Calculated properties

CoAl4B2O10 (space group P21/c), at 600 K by r²SCAN+U -> cubic forces at classical thermal displacements percent of harmonic 15, four phonon percent of heat carrying phonons scattering 7, tunnelling percent of conductivity 20
Sr2Al2GeO7 (space group P21), at 600 K by r²SCAN -> cubic forces at classical thermal displacements percent of harmonic 22, four phonon percent of heat carrying phonons scattering 17, tunnelling percent of conductivity 31
InSSeY (space group R3m), 300 K by r²SCAN+rVV10 -> cubic forces at classical thermal displacements percent of harmonic 22, four phonon percent of heat carrying phonons scattering 23, tunnelling percent of conductivity 12
Ba2GaSbS5 (space group Pnma), at 600 K by r²SCAN+rVV10 -> cubic forces at classical thermal displacements percent of harmonic 28, four phonon percent of heat carrying phonons scattering 8, tunnelling percent of conductivity 23